First-principles data

r2SCAN gives Pt₃Ba₂ (#64) a density of 11.31 g/cm³, an energy above competing phases of -28 meV/atom, a cohesive energy of 5.13 eV/atom and a states at Fermi level of 0.26 per eV per atom.
HSE06 gives Ag₂Sr₃O₆ (#139) a density of 5.75 g/cm³ and an energy above competing phases of 208 meV/atom.
Measurements on V2Zr (Fd-3m) find a density of 6.4 g/cm³. r2SCAN gives C15 V₂Zr a density of 6.28 g/cm³, an energy above competing phases of 63 meV/atom, a cohesive energy of 4.95 eV/atom and a states at Fermi level of 1.42 per eV per atom.
PBEsol gives Zr₃O (#167) a density of 6.90 g/cm³, an energy above competing phases of -12 meV/atom and a states at Fermi level of 0.39 per eV per atom.
r2SCAN+U gives CsCrV2O7 (P2/c) a density of 4.52 g/cm³ and an energy above competing phases of 14 meV/atom.
r2SCAN predicts that sodium triniobate (#14) has a density of 4.87 g/cm³, an energy above competing phases of -14 meV/atom and a cohesive energy of 6.44 eV/atom.
r2SCAN predicts that Pr₆P₅ (#12) has a density of 5.29 g/cm³, an energy above competing phases of -14 meV/atom and a states at Fermi level of 0.42 per eV per atom.
r2SCAN predicts that GaZr (#141) has a density of 6.95 g/cm³, an energy above competing phases of -53 meV/atom, a cohesive energy of 4.98 eV/atom and a states at Fermi level of 0.47 per eV per atom.
r2SCAN gives Ce4Fe3B6 (R-3m) a density of 7.34 g/cm³, an energy above competing phases of 18 meV/atom, a cohesive energy of 5.53 eV/atom and a states at Fermi level of 0.64 per eV per atom.
r2SCAN predicts that Hf2MoAl3 (P63/mmc) has a density of 8.44 g/cm³, an energy above competing phases of 27 meV/atom, a cohesive energy of 5.28 eV/atom and a states at Fermi level of 0.77 per eV per atom.
r2SCAN predicts that AgCa₂Sr (#63) has a density of 3.09 g/cm³, an energy above competing phases of 14 meV/atom, a cohesive energy of 2.37 eV/atom and a states at Fermi level of 0.88 per eV per atom.
r2SCAN+U gives Ni₃P₃O₁₁ (#14) a density of 3.78 g/cm³ and an energy above competing phases of 69 meV/atom.
r2SCAN+U gives LaMo2O6 (P21) a density of 5.64 g/cm³ and an energy above competing phases of 71 meV/atom.
r2SCAN gives MnHo₂Si₂ (#12) a density of 7.42 g/cm³, an energy above competing phases of -8 meV/atom and a states at Fermi level of 0.15 per eV per atom.
r2SCAN+rVV10 gives BaSn3S4 (Pm) a density of 4.89 g/cm³, an energy above competing phases of 43 meV/atom and a cohesive energy of 4.11 eV/atom.
r2SCAN gives ZnBa₂Si₃ (#69) a density of 4.55 g/cm³, an energy above competing phases of -17 meV/atom, a cohesive energy of 3.76 eV/atom and a states at Fermi level of 0.49 per eV per atom.
r2SCAN gives HfSnSi4O12 (C2/c) a density of 4.31 g/cm³, an energy above competing phases of 94 meV/atom and a cohesive energy of 6.34 eV/atom.
r2SCAN+rVV10 predicts that InBaAs (#62) has a density of 5.73 g/cm³, an energy above competing phases of -19 meV/atom, a cohesive energy of 3.66 eV/atom and a states at Fermi level of 0.08 per eV per atom.
r2SCAN gives Gd₄AsSe₃ (#166) a density of 7.84 g/cm³, an energy above competing phases of 8 meV/atom, a cohesive energy of 5.31 eV/atom and a states at Fermi level of 0.49 per eV per atom.
r2SCAN+rVV10 predicts that C12H5N18 (P-1) has a density of 2.04 g/cm³, an energy above competing phases of 139 meV/atom, a cohesive energy of 5.40 eV/atom and a states at Fermi level of 0.06 per eV per atom.
rev-vdW-DF2 predicts that LiZr3Te6 (P-3m1) has a density of 6.25 g/cm³, an energy above competing phases of 9 meV/atom and a states at Fermi level of 0.37 per eV per atom.
r2SCAN+rVV10 gives Bi₄Te₅Se (#12) a density of 7.37 g/cm³, an energy above competing phases of 99 meV/atom and a cohesive energy of 2.75 eV/atom.
PBEsol predicts that Pd₃Ru₃Ta₂ (#47) has a density of 14.05 g/cm³, an energy above competing phases of 36 meV/atom and a states at Fermi level of 0.66 per eV per atom.
r2SCAN+U+rVV10 gives TiTlSbO₆ (#149) a density of 7.13 g/cm³ and an energy above competing phases of 33 meV/atom.